crystal & symmetry & case & theory & remark & E$_{surf}$ [J/m²] \\
\hline
RuCoCu & P-3m1 & (10-10) surface, 4.5 Å film & HSE12 & doubtful: it includes the strain energy of another functional's geometry & 2.3 \\
Cs2BiF6 & Fm-3m & (111) surface, 5.4 Å film & DFT-LDA & doubtful: it includes the strain energy of another functional's geometry & 0.1 \\
tetragonal Sr$_2$Sb$_2$Te(101) surface & I4/mmm & film thickness 8.3 Å & MS0 & doubtful: it includes the strain energy of another functional's geometry & 0.4 \\
WNi4 & I4/m & (101) surface, 6.0 Å film & HISS & doubtful: it includes the strain energy of another functional's geometry & 3.2 \\